First-principles data

With DFT (PBEsol), we obtain for the band of the antisymmetric C-H stretch of CH2 bonded to two C (mixed with the antisymmetric C-H stretch of CH2 bonded to C and Si; one mode per cell) at the reacting site after the step O-H* + Si(nPr)Cl3 → O-Si(nPr)Cl2* + HCl on SiO<sub>2</sub> (amorphous, surface OH: 4.1 nm⁻²) (1.5 nm² cell) (remark: one small patch, and a learned potential made the glass; the product may have lower forms) a mean length of the stretching bonds of 1.106 Å. Calculations on the band of the Si-H stretch of SiH bonded to three Si (one mode per cell) at the reacting site after the step Ge2H6(g) → Ge2H5* + H* (at neighbouring atoms of two dimers in one row (bare Si and bare Si)) on bare Si(001)-2×1 (2.4 nm² cell) with rev-vdW-DF2 (remark: the product may have lower forms) yield a mean length of the stretching bonds of 1.509 Å.